Calculated properties

crystal & space group & method & result \\
\hline
NiSc$_7$I$_{12}$ & #148 & r²SCAN+rVV10 shifted to the HSE06 gap & long-wavelength index of refraction 2.77; high-frequency relative permittivity 7.67; refractive index at 589 nm 2.08; long-wavelength birefringence 0.253; birefringence at a wavelength of 589 nm 0.705; lowest photon energy with direct absorption coefficient α$_{dir}$ ≥ 1 μm⁻¹ 0.97 eV \\
TlSeO$_2$F & #11 & r²SCAN+rVV10 shifted to the HSE06 gap & long-wavelength index of refraction 1.91; high-frequency relative permittivity 3.63; refractive index at 589 nm 1.96; long-wavelength birefringence 0.145; birefringence at a wavelength of 589 nm 0.161; Abbe number 23 \\
In$_2$HfI$_6$ & #148 & r²SCAN+rVV10 shifted to the HSE06 gap & long-wavelength index of refraction 2.46; high-frequency relative permittivity 6.06; refractive index at 589 nm 2.81; long-wavelength birefringence 0.201; birefringence at a wavelength of 589 nm 0.426; lowest photon energy with direct absorption coefficient α$_{dir}$ ≥ 1 μm⁻¹ 2.57 eV \\
BiCuS$_2$ & #166 & r²SCAN+rVV10 shifted to the HSE06 gap & long-wavelength index of refraction 2.83; high-frequency relative permittivity 7.99; refractive index at 589 nm 3.17; long-wavelength birefringence 0.082; birefringence at a wavelength of 589 nm 0.027; lowest photon energy with direct absorption coefficient α$_{dir}$ ≥ 1 μm⁻¹ 2.48 eV \\
SrSbF$_7$ & #2 & r²SCAN shifted to the HSE06 gap & long-wavelength index of refraction 1.45; high-frequency relative permittivity 2.09; refractive index at 589 nm 1.45; long-wavelength birefringence 0.016; birefringence at a wavelength of 589 nm 0.017; Abbe number 89 \\
Tl$_2$SrZrSe$_4$ & #10 & r²SCAN shifted to the HSE06 gap + spin-orbit coupling & long-wavelength index of refraction 3.02; high-frequency relative permittivity 9.12; refractive index at 589 nm 3.73; long-wavelength birefringence 0.420; birefringence at a wavelength of 589 nm 1.078; lowest photon energy with direct absorption coefficient α$_{dir}$ ≥ 1 μm⁻¹ 1.55 eV \\
URh2K2Se6 & #12 & r²SCAN+rVV10 shifted to the HSE06 gap & long-wavelength index of refraction 2.77; high-frequency relative permittivity 7.65; refractive index at 589 nm 3.24; long-wavelength birefringence 0.449; birefringence at a wavelength of 589 nm 0.929; lowest photon energy with direct absorption coefficient α$_{dir}$ ≥ 1 μm⁻¹ 1.81 eV \\
LaCeAg$_2$O$_2$Te$_2$ & #99 & r²SCAN shifted to the HSE06 gap & long-wavelength index of refraction 2.54; high-frequency relative permittivity 6.47; refractive index at 589 nm 2.69; long-wavelength birefringence 0.059; birefringence at a wavelength of 589 nm 0.073; lowest photon energy with direct absorption coefficient α$_{dir}$ ≥ 1 μm⁻¹ 2.51 eV \\
NbS$_4$ & #15 & r²SCAN+rVV10 shifted to the HSE06 gap & long-wavelength index of refraction 2.79; high-frequency relative permittivity 7.81; refractive index at 589 nm 3.03; long-wavelength birefringence 0.665; birefringence at a wavelength of 589 nm 0.859; lowest photon energy with direct absorption coefficient α$_{dir}$ ≥ 1 μm⁻¹ 1.75 eV \\
BS & R3m & r²SCAN+rVV10 shifted to the HSE06 gap & long-wavelength index of refraction 2.40; high-frequency relative permittivity 5.74; refractive index at 589 nm 2.47; long-wavelength birefringence 0.361; birefringence at a wavelength of 589 nm 0.395; Abbe number 28 \\
BaGa$_2$Se$_2$S$_2$ & #66 & r²SCAN+rVV10 shifted to the HSE06 gap & long-wavelength index of refraction 2.26; high-frequency relative permittivity 5.12; refractive index at 589 nm 2.36; long-wavelength birefringence 0.177; birefringence at a wavelength of 589 nm 0.208; Abbe number 18 \\
Cs$_2$HgBr$_3$Cl & #71 & r²SCAN+rVV10 shifted to the HSE06 gap & long-wavelength index of refraction 1.88; high-frequency relative permittivity 3.53; refractive index at 589 nm 1.97; long-wavelength birefringence 0.064; birefringence at a wavelength of 589 nm 0.088; lowest photon energy with direct absorption coefficient α$_{dir}$ ≥ 1 μm⁻¹ 3.14 eV \\
C$_{22}$H$_{36}$N$_4$O$_{12}$ & #2 & r²SCAN+rVV10 shifted to the HSE06 gap & long-wavelength index of refraction 1.62; high-frequency relative permittivity 2.63; refractive index at 589 nm 1.64; long-wavelength birefringence 0.234; birefringence at a wavelength of 589 nm 0.259; Abbe number 37 \\
Na$_2$ZnSiS$_4$ & #82 & r²SCAN shifted to the HSE06 gap & long-wavelength index of refraction 2.06; high-frequency relative permittivity 4.26; refractive index at 589 nm 2.13; long-wavelength birefringence 0.044; birefringence at a wavelength of 589 nm 0.044; Abbe number 22 \\
KYbBr$_3$ & #8 & r²SCAN+rVV10 shifted to the HSE06 gap & long-wavelength index of refraction 1.70; high-frequency relative permittivity 2.90; refractive index at 589 nm 1.75; long-wavelength birefringence 0.007; birefringence at a wavelength of 589 nm 0.009; lowest photon energy with direct absorption coefficient α$_{dir}$ ≥ 1 μm⁻¹ 3.46 eV \\
Ba$_3$Cr$_2$NpO$_9$ & #164 & r²SCAN+U shifted to the HSE06 gap & long-wavelength index of refraction 2.27; high-frequency relative permittivity 5.16; refractive index at 589 nm 2.41; long-wavelength birefringence 0.042; birefringence at a wavelength of 589 nm 0.067; lowest photon energy with direct absorption coefficient α$_{dir}$ ≥ 1 μm⁻¹ 2.79 eV \\
LiSrSbS$_3$ & #14 & r²SCAN shifted to the HSE06 gap & long-wavelength index of refraction 2.42; high-frequency relative permittivity 5.87; refractive index at 589 nm 2.63; long-wavelength birefringence 0.169; birefringence at a wavelength of 589 nm 0.213; lowest photon energy with direct absorption coefficient α$_{dir}$ ≥ 1 μm⁻¹ 2.69 eV \\
C$_{17}$H$_{17}$N$_3$O$_2$S & #4 & r²SCAN+rVV10 shifted to the HSE06 gap & long-wavelength index of refraction 1.74; high-frequency relative permittivity 3.01; refractive index at 589 nm 1.78; long-wavelength birefringence 0.121; birefringence at a wavelength of 589 nm 0.135; Abbe number 25 \\
C$_5$H$_4$N$_2$O$_5$Pb & #14 & r²SCAN+rVV10 shifted to the HSE06 gap & long-wavelength index of refraction 1.83; high-frequency relative permittivity 3.35; refractive index at 589 nm 1.87; long-wavelength birefringence 0.273; birefringence at a wavelength of 589 nm 0.298; Abbe number 27 \\
CsHgTe & #71 & r²SCAN+rVV10 shifted to the HSE06 gap & long-wavelength index of refraction 2.83; high-frequency relative permittivity 8.00; refractive index at 589 nm 3.41; long-wavelength birefringence 1.148; birefringence at a wavelength of 589 nm 2.430; lowest photon energy with direct absorption coefficient α$_{dir}$ ≥ 1 μm⁻¹ 1.05 eV \\
Bi$_2$CuInSe$_5$ & #36 & r²SCAN+rVV10 shifted to the HSE06 gap & long-wavelength index of refraction 3.71; high-frequency relative permittivity 13.8; refractive index at 589 nm 4.77; long-wavelength birefringence 0.206; birefringence at a wavelength of 589 nm 0.332; lowest photon energy with direct absorption coefficient α$_{dir}$ ≥ 1 μm⁻¹ 1.37 eV \\
Tb$_3$NTe$_3$ & #14 & r²SCAN+rVV10 shifted to the HSE06 gap & long-wavelength index of refraction 2.90; high-frequency relative permittivity 8.39; refractive index at 589 nm 3.52; long-wavelength birefringence 0.164; birefringence at a wavelength of 589 nm 0.585; lowest photon energy with direct absorption coefficient α$_{dir}$ ≥ 1 μm⁻¹ 2.08 eV \\
Cs2BaNp2O7 & I4/mmm & r²SCAN shifted to the HSE06 gap & long-wavelength index of refraction 1.94; high-frequency relative permittivity 3.78; refractive index at 589 nm 1.99; long-wavelength birefringence 0.055; birefringence at a wavelength of 589 nm 0.051; Abbe number 28 \\
C$_7$H$_9$NO$_2$ & #2 & r²SCAN+rVV10 shifted to the HSE06 gap & long-wavelength index of refraction 1.74; high-frequency relative permittivity 3.03; refractive index at 589 nm 1.78; long-wavelength birefringence 0.278; birefringence at a wavelength of 589 nm 0.309; Abbe number 29 \\
Sr$_3$Mn$_2$TiO$_9$ & #164 & r²SCAN+U shifted to the HSE06 gap & long-wavelength index of refraction 2.40; high-frequency relative permittivity 5.74; refractive index at 589 nm 2.56; long-wavelength birefringence 0.004; birefringence at a wavelength of 589 nm 0.005; Abbe number 10 \\
YTaNi$_2$Sn$_2$ & #31 & r²SCAN shifted to the HSE06 gap & long-wavelength index of refraction 4.60; high-frequency relative permittivity 21.2; refractive index at 589 nm 4.73; long-wavelength birefringence 0.033; birefringence at a wavelength of 589 nm 0.104; lowest photon energy with direct absorption coefficient α$_{dir}$ ≥ 1 μm⁻¹ 0.90 eV \\
C$_{18}$H$_{34}$B$_2$FeN$_2$ & #2 & r²SCAN+rVV10 shifted to the HSE06 gap & long-wavelength index of refraction 1.66; high-frequency relative permittivity 2.75; refractive index at 589 nm 1.68; long-wavelength birefringence 0.071; birefringence at a wavelength of 589 nm 0.085; Abbe number 46 \\
MoSbO$_5$ & #14 & r²SCAN+U shifted to the HSE06 gap & long-wavelength index of refraction 2.28; high-frequency relative permittivity 5.19; refractive index at 589 nm 2.44; long-wavelength birefringence 0.137; birefringence at a wavelength of 589 nm 0.202; lowest photon energy with direct absorption coefficient α$_{dir}$ ≥ 1 μm⁻¹ 2.45 eV \\
RbKPdS$_2$ & #44 & r²SCAN+rVV10 shifted to the HSE06 gap & long-wavelength index of refraction 2.26; high-frequency relative permittivity 5.12; refractive index at 589 nm 2.44; long-wavelength birefringence 0.620; birefringence at a wavelength of 589 nm 0.837; lowest photon energy with direct absorption coefficient α$_{dir}$ ≥ 1 μm⁻¹ 2.89 eV \\
Cs$_3$Y$_2$BiSe$_6$ & #12 & r²SCAN+rVV10 shifted to the HSE06 gap & long-wavelength index of refraction 2.45; high-frequency relative permittivity 5.99; refractive index at 589 nm 2.64; long-wavelength birefringence 0.121; birefringence at a wavelength of 589 nm 0.173; Abbe number 9.6 \\
K$_2$GeSe$_3$ & #12 & r²SCAN+rVV10 shifted to the HSE06 gap & long-wavelength index of refraction 2.12; high-frequency relative permittivity 4.50; refractive index at 589 nm 2.25; long-wavelength birefringence 0.107; birefringence at a wavelength of 589 nm 0.105; lowest photon energy with direct absorption coefficient α$_{dir}$ ≥ 1 μm⁻¹ 2.70 eV \\
Rb$_2$LiMoF$_6$ & #225 & r²SCAN+U shifted to the HSE06 gap & long-wavelength index of refraction 1.57; high-frequency relative permittivity 2.48; refractive index at 589 nm 1.59; Abbe number 64; lowest photon energy with direct absorption coefficient α$_{dir}$ ≥ 1 μm⁻¹ 4.64 eV; theoretical onset energy in excess of the band gap E$_g$ 0.16 eV \\